Calculated properties

crystal  functional  shortest bond from adsorbate C to surface Ru [Å]  shortest bond from adsorbate O to surface Ru [Å]  longest C-C bond length within the adsorbate [Å]  C-H bond length within the adsorbate [Å]  C-O bond length within the adsorbate [Å]
CCHC(C)CHO adsorbed on Ru(10-11)  rev-vdW-DF2  2.01  2.14  1.48  1.10  1.29